Simulation summary

[DFT (PBEsol)] GaAl2N3 (space group I4/mmm, tetragonal): elastic constant C13 = 172.3 GPa, elastic constant C33 = 410.2 GPa, elastic constant C44 = 268.9 GPa, Poisson's ratio (Hill average) = 0.193, longitudinal speed of sound in a polycrystal = 9.871 km/s, transverse speed of sound in a polycrystal = 6.088 km/s
[DFT-LDA] RuCoSi2 (space group P4/mmm, tetragonal): elastic constant C13 = 176.5 GPa, elastic constant C33 = 453.7 GPa, elastic constant C44 = 77.97 GPa, Poisson's ratio (Hill average) = 0.348, longitudinal speed of sound in a polycrystal = 6.960 km/s, transverse speed of sound in a polycrystal = 3.363 km/s
[DFT (PBEsol)] AlGaP2 (space group P-4m2, tetragonal): elastic constant C13 = 63.73 GPa, elastic constant C33 = 131.3 GPa, elastic constant C44 = 62.85 GPa, Poisson's ratio (Hill average) = 0.261, Vickers hardness (empirical estimate) = 7.426 GPa, longitudinal speed of sound in a polycrystal = 6.838 km/s
[DFT (PBEsol)] ScGaN2 (space group P3m1, trigonal), +2% biaxial strain in the (0001) plane: elastic constant C13 = 114.9 GPa, elastic constant C33 = 139.4 GPa, elastic constant C44 = 66.73 GPa, energy relative to the unstrained cell = 6.488 meV/atom, mean in-plane stress, positive in tension = 4.032 GPa, Poisson's ratio (Hill average) = 0.326
[DFT (PBEsol)] SbCuS2 (space group P3m1, trigonal): elastic constant C13 = 57.88 GPa, elastic constant C33 = 132.2 GPa, elastic constant C44 = 26.00 GPa, Poisson's ratio (Hill average) = 0.334, longitudinal speed of sound in a polycrystal = 4.865 km/s, transverse speed of sound in a polycrystal = 2.430 km/s; vs expt.: SbCuS2 (Pnma): longitudinal speed of sound 3.13 km/s (single crystal, ultrasound)
[DFT (PBEsol)] AuCuSn2 (space group P-3m1, trigonal): elastic constant C13 = 63.66 GPa, elastic constant C33 = 174.1 GPa, elastic constant C44 = 43.39 GPa, Drude plasma energy (mean over directions) = 7.814 eV, Drude plasma energy (in the basal plane) = 8.217 eV, Drude plasma energy (along c) = 6.938 eV
[DFT (PBEsol)] ScAu2 (space group I4/mmm, tetragonal): elastic constant C13 = 101.9 GPa, elastic constant C33 = 257.2 GPa, elastic constant C44 = 64.09 GPa, Drude plasma energy (mean over directions) = 4.540 eV, Drude plasma energy (in the basal plane) = 4.747 eV, Drude plasma energy (along c) = 4.094 eV
[DFT (PBEsol)] rhombohedral Al4C3 (space group R-3m, rhombohedral), at 5 GPa: elastic constant C13 = 65.59 GPa, elastic constant C33 = 405.1 GPa, elastic constant C44 = 107.9 GPa, Poisson's ratio (Hill average) = 0.235, longitudinal speed of sound in a polycrystal = 10.60 km/s, transverse speed of sound in a polycrystal = 6.239 km/s
[DFT (PBEsol)] ZrMoSi2 (space group R-3m, rhombohedral), on the lattice of ZrTaSi2: elastic constant C13 = 108.5 GPa, elastic constant C33 = 152.2 GPa, elastic constant C44 = 88.50 GPa, Drude plasma energy (mean over directions) = 3.597 eV, Drude plasma energy (in the basal plane) = 4.075 eV, Drude plasma energy (along c) = 2.367 eV
[DFT (PBEsol)] Ti2CO (space group R-3m): elastic constant C13 = 146.1 GPa, elastic constant C33 = 413.1 GPa, elastic constant C44 = 152.1 GPa, Drude plasma energy (mean over directions) = 5.906 eV, Drude plasma energy (in the basal plane) = 6.749 eV, Drude plasma energy (along c) = 3.682 eV
[DFT (PBEsol)] WHfSi (space group I4mm, tetragonal): elastic constant C13 = 129.8 GPa, elastic constant C33 = 293.1 GPa, elastic constant C44 = 65.06 GPa, Drude plasma energy (mean over directions) = 3.760 eV, Drude plasma energy (in the basal plane) = 3.717 eV, Drude plasma energy (along c) = 3.845 eV
[DFT (PBEsol)] Ag2CuAl (space group P3m1, trigonal): elastic constant C13 = 85.87 GPa, elastic constant C33 = 209.3 GPa, elastic constant C44 = 37.67 GPa, Drude plasma energy (mean over directions) = 7.157 eV, Drude plasma energy (in the basal plane) = 7.252 eV, Drude plasma energy (along c) = 6.964 eV